Y3Ru2Ge3 (Cmcm); r2SCAN; root mean square Fermi speed: 0.30 ×10⁶ m/s; coupling weighted logarithmic mean phonon energy: 15 meV; coupling weighted root mean square phonon energy: 18 meV; lambda times mean square phonon energy: 110 meV²; phonon energy below which half of lambda lies: 16 meV; highest phonon energy: 34 meV
BaTaS3 (P63/mmc); PBEsol + SOC; root mean square Fermi speed: 0.45 ×10⁶ m/s; coupling weighted logarithmic mean phonon energy: 14 meV; coupling weighted root mean square phonon energy: 18 meV; lambda times mean square phonon energy: 160 meV²; phonon energy below which half of lambda lies: 16 meV; highest phonon energy: 50 meV